We ran B3LYP-D4/C-PCM on the first transition state in the aqueous cleavage of the Si-N bond of SiF3-NHSi(NH2)3 (a cluster model of silicon nitride) by OH⁻ (3 further explicit waters, etchant at 1 mol/L, associative path; at this point: Si-O forms and H transfer) and found that its silicon–nitrogen separation along the bond to the leaving group is 1.666 Å, its unsigned wavenumber of the imaginary mode is 52 cm^-1, its r(Si–O, forming) is 2.766 Å and its ∠(incoming group···central atom–leaving group) is 80 degrees. When an H atom (neighbours In at 1.88 Å (which has 4 O); nearest O at 2.59 and 2.74 Å) at interstitial H (charge -1; as H on metal; nearest metals In at 1.9 Å, In at 2.7 Å, In at 2.9 Å, In at 3.1 Å and In at 3.2 Å) in glassy In2O3 is calculated with HSE06 on r2SCAN geometries (remark: such values missed their lab check, which had only other elements; a learned potential made the glass; usually not the lowest form at this charge), the electric quadrupole coupling constant C_Q of the ²H nucleus is 0.036 MHz and the electric field gradient asymmetry parameter is 0.21. We ran PBEsol ΔSCF on HSE06 geometries on an O atom (bonded to 1 Si at 1.64 Å and 2 In at 2.13 to 2.34 Å; 2.8 Å from the defect's centre; 0.1 Å into the amorphous SiO2 from the interface) at an O vacancy with added NH (charge 0; 1.6 Å into the amorphous InGaZnO4 from the interface) in a stack of amorphous SiO2/amorphous InGaZnO4 heterostructure (remark: atoms' shifts narrowly missed their lab check; one small model of the interface; includes this model's interface dipole) and found that its O 1s chemical shift from the average binding energy in the bulk-like region of the amorphous InGaZnO4 in the absence of the defect is 0.82 eV, its initial-state term of the O 1s XPS chemical shift, measured from the mean peak position within the amorphous InGaZnO4 layer of the model without the defect is 0.18 eV and its core-hole screening part of the oxygen 1s XPS peak shift from the mean position inside the defect-free amorphous InGaZnO4 layer is 0.64 eV. We ran r2SCAN+rVV10 on 6-atom manganese cluster on the (110) surface of tantalum (best structure from the search, no reaction with the substrate) (remark: this method missed its lab check; its magnetic state differs between methods) and found that its island binding energy per atom with respect to well-separated adatoms (> 0 if bound) is 0.12 eV, its reaction energy for cluster(N) → cluster(N−1) + isolated adatom, all adsorbed is 0.24 eV, its average binding energy per atom of the supported cluster, free-atom reference (positive = bound) is 3.57 eV, its dissociation energy into adsorbed 4-atom and 2-atom clusters is 0.38 eV and its dissociation energy into adsorbed 3-atom and 3-atom clusters is 0.35 eV. When Ti substituting for Ni at the coincidence interface of NiAl(110) with Ta-terminated WC-type TaN(0001) (one solute atom per 1.51 nm², matched at 13:20 surface cells, rotated by 16.1°, TaN strained by 1.5% and -0.6%) is calculated with r2SCAN (remark: not checked against measurements; an idealized interface, with no sites tried inside the TaN; the host has moments that may be an artifact; the conductor would break within itself first), the energy change on moving a substitutional solute atom from bulk NiAl to the TaN fracture surface is -1.26 eV. When W_Si at the coincidence-site interface between C54 TiSi2(001) and 3C-SiC(111) terminated by Si (0.59 nm² per solute atom, 3:7 coincidence of surface unit cells, 10.7° in-plane rotation, strain in SiC of 1.6% and 1%, a-axis shortest and c-axis longest) is calculated with r2SCAN (remark: not checked against measurements; an idealized interface, with no sites tried inside the SiC), the energy to move a solute from a substitutional site in bulk TiSi2 to the TiSi2 fracture surface (negative if bound) is -1.94 eV. We ran r2SCAN+rVV10 on rev-vdW-DF2 geometries on an ordered monolayer of the sulfonic acid C8H18O3S (R-SO3H → RSO3* + ½ H2, R = octyl) on unmodified iridium (111) (packing density 5.24 molecules/nm², 1 per supercell) (remark: not checked against measurements) and found that its φ (uncoated substrate) is 5.64 eV. We ran RPBE on r2SCAN geometries on Pd impurity in Mo1 P1 (P-6m2) (chemical-potential range limited by precipitation of the pure elements or by vacancies forming spontaneously, without other compounds as competing phases) (remark: the same calculation in r2SCAN missed its lab check) and found that its equilibrium activation energy Q for diffusion via P vacancies in the Mo-rich limit, measured from its lowest-energy site is 3.18 eV and its equilibrium activation energy for diffusion by the P vacancy mechanism, relative to its most stable site (P-rich limit) is 6.94 eV. We ran RPBE on rescaled r2SCAN geometries on a suspended (110)-oriented film, 4.91 nm in thickness, of Mo (Im-3m) (thickness of 22 atomic planes) and found that its density of states at the Fermi level is 0.660 states/(eV atom). When the gas-phase formation of WClF4 and HCl from WCl2F3 and HF by protonolysis is calculated with PW6B95-D3(BJ)//ωB97X-D3(BJ) (remark: the same calculation in ωB97M-V missed its lab check on activation energies; the saddle lies below the separated products; strong spin-orbit coupling is left out), the ΔH‡(298 K) relative to separated reactants on the doublet surface is -16.7 kJ mol⁻¹. When *CH3OH → *CH2OH + *H on C2H5*-precovered Ru(0001), 5.9 C2H5* nm⁻² (simulation cell of 1.02 nm² in the surface plane) is calculated with RPBE//rev-vdW-DF2 (remark: not checked against measurements), the energy change of the surface reaction, each species adsorbed on its own is 0.85 eV. We ran PBEsol on Ni substituting for Cu at the (112)[1-10] symmetric tilt grain boundary in θ-CuAl2 (solute coverage 1.21 atoms/nm²) (remark: not checked against measurements; may include another fault beside the boundary; a lower structure may exist) and found that its segregation energy from the same sort of site in bulk CuAl2 (negative if bound) at the most stable site is -0.28 eV. We ran r2SCAN on HSE06 geometries on the hydrogen-hafnium pair (H_i–Hf_Al) in theta-Al2O3 (C2/m) (charge +1, spin 1/2, on the Al site with 6 O at a mean 1.93 Å, about Cs symmetry, nucleus: O with 4 Al at 1.79 to 2.00 Å, 2.48 Å from the atom with the most spin, mean of 2 alike) (remark: this charge is never the stable one; in a test radical the isotropic part was over 25% off the all-electron value) and found that its ¹⁷O isotropic hyperfine coupling constant is -11.7 MHz and its ¹⁷O dipolar hyperfine coupling T (A∥ = a_iso + 2T) is -1.65 MHz. We ran rev-vdW-DF2 on the reaction Si3H8* → SiH3SiH2SiH2* + H* on Si-terminated IrSi(011) (axes b < a < c) precovered with 5.1 F per nm² (1.57 nm² cell) and found that its TS Si···H distance (bond cleavage) is 1.71 Å, its magnitude of the TS imaginary frequency with the slab atoms held fixed is 109 cm^-1, its net Bader charge of the adsorbate at the transition state is 0.30 e and its ZPE(TS) − ZPE(reactant state) is 0.02 eV. When Cd on Al's site in YAl3N4 (Cm) (an ordered alloy, on the 2a site with 4 N neighbours at a mean 1.96 Å) is calculated with HSE06 (remark: the host's gap may be too narrow; not checked against measurements), the (0/1−) CTL above the VBM is 0.64 eV and the (0/1−) CTL below the CBM is 3.09 eV. We ran HSE06 on m-Hf0.5Zr0.5O2 (space group P21/c) with substitutional La at 6.25% and Y at 6.25% of cation sites plus charge-compensating vacancies at 3.12% of O sites (fully relaxed, single Hf14Zr14La2Y2O62 SQS) (remark: not checked against measurements) and found that its mean optical dielectric constant is 4.30.